Compound, Case, Theory, Rise of the GeF (at 15.37 fs) [Å], Rise of the GeF (at 31.95 fs) [Å], Rise of the GeF (at 50.79 fs) [Å], Rise of the GeF (at 73.67 fs) [Å], Rise of the GeF (at 96.55 fs) [Å], Rise of the GeF (at 122.71 fs) [Å]
clean Ge(100)-p(2×2) buckled-dimer surface after addition of 6.3 F atoms per nm², "recoil ejection of GeF from the surface, individual trajectory after a 6.209 eV surface-normal kick toward the vacuum on GeF as a whole, linked to the slab by 3 Ge–Ge bonds, its Ge located 1.64 Å below the uppermost atom, 1.28 nm² cell at 0 K", r2SCAN molecular dynamics, 0.54, 1.06, 1.54, 2.05, 2.52, 3.00